hydroxylated m-ZrO2(-111) slab with 4.5 bridge-bonded OH per nm² of surface, C atom (bonded to 2 N, and to Zr of the surface) of intact adsorbed 1,3-dimethylimidazol-2-ylidene, coverage 0.75 × 10¹⁴ cm⁻² by r2SCAN+rVV10 (remark: a bond of the surface opens) → distance from C to its nearest bonded N neighbour 1.36 Å, maximum C–N bond length 1.37 Å, bond length between adsorbate C and surface Zr 2.49 Å, vertical distance above the highest heavy atom of the adsorbate-free surface 1.3 Å